monoclinic Ge$_{2}$InKO$_{6}$ [C2/c, monoclinic] by AK13 → direction-averaged optical dielectric constant 3.029, long-wavelength index of refraction (isotropic average) 1.740
tetragonal CuLa$_{3}$N$_{3}$ [P4/mmm, tetragonal] by LDA (remark: doubtful: it includes the strain energy of another functional's geometry) → formation energy -1.3 eV atom⁻¹
orthorhombic As$_{3}$CsMgZn$_{3}$ [Pmm2, orthorhombic] by PBEsol → formation energy -0.4 eV atom⁻¹
monoclinic AgLaSe$_{2}$ [P2/m, monoclinic] by LDA → hole effective mass m$_{h}$* harmonically averaged over directions 0.437 m_0
orthorhombic AuGaLaZn$_{2}$ [Imm2, orthorhombic] by PBEsol → near-Fermi-level density of states (DOS, window half-width ≈ 0.2 eV) 0.600 states/eV per atom, G$_{H}$ 24.67 GPa, Hill-averaged Young's modulus 67.87 GPa, direction-averaged Drude plasma frequency 4.966 eV, ⟨ρλ⟩ (orientational average) 12.39 10⁻¹⁶ Ω m², polycrystalline Poisson's ratio ν (Hill average) 0.376
rhombohedral IO$_{6}$Sr$_{2}$Tl [R3, rhombohedral] by PBEsol → low-frequency dielectric constant 13
orthorhombic AuGeMgSiSr [C222$_{1}$, orthorhombic] by PBEsol → bulk modulus B 69 GPa
tetragonal Ag$_{2}$KSbSe$_{4}$ [I-42m, tetragonal], +0.5% biaxial strain in the (100) plane by r2SCAN (remark: without LO-TO splitting) → highest phonon wavenumber at q = 0 (without LO–TO splitting) 247 cm⁻¹
tetragonal AgCuGa$_{4}$ [P4/mmm, tetragonal] by MACE-MPA-0 (machine-learned potential) → lowest zone-centre optic mode frequency (negative when imaginary) 62.42 cm⁻¹
NaSrSCl [R3m] by PET-OMat-S (machine-learned potential) → elastic stiffness coefficient c$_{44}$ 10.34 GPa, polycrystalline Poisson's ratio ν (Hill average) 0.263, polycrystalline longitudinal elastic wave velocity v$_{l}$ 4.003 km/s, polycrystalline shear wave velocity 2.269 km/s, Θ$_{D}$ (elastic) 250.4 K
Ru2CoAl4 [R-3m], +1% uniaxial strain along [11-20] by PET-OMat-S (machine-learned potential) (remark: without LO-TO splitting) → highest phonon wavenumber at q = 0 (without LO–TO splitting) 341 cm⁻¹
orthorhombic CrNb$_{4}$V [Amm2, orthorhombic] by PET-OMat-S (machine-learned potential) → formation energy 0.1 eV atom⁻¹
orthorhombic BrFOSn$_{2}$ [Cmme, orthorhombic], +3.6% shear strain between [010] and [001] by HSE06 → calculated E$_{g}$ 2.5 eV
epsilon1-Cu$_{3}$Ge, -0.5% uniaxial strain along [001] by r2SCAN → lowest zone-centre optic mode frequency (negative when imaginary) 105.3 cm⁻¹
In$_3$GaAlP$_5$ [Cm, #8] by r2SCAN (remark: without LO-TO splitting) → highest phonon wavenumber at q = 0 (without LO–TO splitting) 425 cm⁻¹
MgGa2PbN4 [I-42m] by WC → formation energy -0.2 eV atom⁻¹
BaSrSbI [R3m] by HSE06 → lattice parameter along the a axis 4.968 Å, lattice parameter c 24.35 Å, mass density 4.533 g/cm3, nearest-neighbor distance averaged over all atoms 3.408 Å
Ag2Al2S3Se [C2] by PBEsol → calculated direct gap E$_{g}$,dir 1.617 eV
tetragonal In$_{2}$KSe$_{4}$Ta [I-42m, tetragonal] by PBEsol → hole effective mass m$_{h}$* harmonically averaged over directions 0.448 m_0, G$_{H}$ 7.03 GPa, Hill-averaged Young's modulus 19.00 GPa, elastic stiffness coefficient c$_{11}$ 57.30 GPa, elastic stiffness coefficient c$_{12}$ 9.64 GPa, elastic stiffness coefficient c$_{13}$ 8.63 GPa
W2TaSi2C5 [P3m1] by SevenNet-l3i5 (machine-learned potential) → bulk modulus B 251 GPa
tetragonal Al$_{5}$Ir$_{4}$Ti [P4/mmm, tetragonal] by HSE06 → formation energy -1.0 eV atom⁻¹
trigonal N$_{2}$SZr$_{2}$ [P-3m1, trigonal], -2.4% uniaxial strain along [0001] by PBEsol on HSE06 bands with spin–orbit coupling → directionally averaged electron mobility at 300 K 205.8 cm²/(V s), electron mobility along the stress direction at 300 K 129.1 cm²/(V s), mean electron mobility transverse to the applied stress at 300 K 244.1 cm²/(V s), Tr(μ$_{h}$)/3 at T = 300 K 210.8 cm²/(V s), 300 K mobility of holes in the loading direction 236.4 cm²/(V s), 300 K mobility of holes averaged over directions perpendicular to the stress 198.0 cm²/(V s)
tetragonal AsCaK [P4/nmm, tetragonal] by PBEsol → bulk modulus B 23 GPa
ScAgS2 [R-3m] by r2SCAN → low-frequency dielectric constant 12
tetragonal AgNiSc$_{2}$ [P4/mmm, tetragonal] by SevenNet-0 (machine-learned potential) → mean atomic volume 18 Å³/atom
tetragonal AgLaTe [P4/nmm, tetragonal], +1.5% uniaxial strain along [100] by r2SCAN → mean atomic volume 30 Å³/atom
Ca2AuAl7 [P4mm] by PBEsol → mean atomic volume 20 Å³/atom
LuAlCO [R-3m] by r2SCAN → mean atomic volume 13 Å³/atom
tetragonal Ca$_{2}$CdTe$_{4}$Zn [I-4, tetragonal] by LDA (remark: doubtful: it includes the strain energy of another functional's geometry) → formation energy -0.8 eV atom⁻¹
tetragonal Ba$_{6}$GaInO$_{10}$ [I-42m, tetragonal] by OFR2 → near-Fermi-level density of states (DOS, window half-width ≈ 0.4 eV) 1.096 states/eV per atom
Ta4MoW [Cmmm] by PET-OMat-S (machine-learned potential) → bulk modulus B 209 GPa
cubic CaNaP [F-43m, cubic] by HSE06 → average electron effective mass 0.59 m_0